Computed values

Crystal, System, Theory, Remark, "Infrared intensity (per cell, field normal to the surface) [km/mol]"
"SiO₂(101) (α-cristobalite, 4.9 single silanols/nm²)", "band of the symmetric La-O stretch of OH bonded to La (one mode per cell) at the reacting site before the step La-O-H* + Hf(NMe2)4 → La-O-Hf(NMe2)3* + HNMe2 (earlier: LaCp3 binds at O-H and loses Cp as CpH, then H2O replaces the grafted group's Cp with OH, releasing CpH (twice)), 1.6 nm² per periodic cell", rev-vdW-DF2, "not checked against measurements; other bonds also changed, which the equation doesn't show; less sure, as it couples to atoms that were held", 110